Calculated properties

We ran r2SCAN on NbVO$_{4}$ [Cmmm, no. 65] ([001] axis strained uniaxially by +0.75%) and found that its computed band gap is 0.0 eV.
We ran PET-MAD-S 1.6 (machine-learned potential) on CoNi$_{3}$Si$_{4}$ [Pm, no. 6] (+2% (100) biaxial strain) and found that its volume is 12 Å³/atom.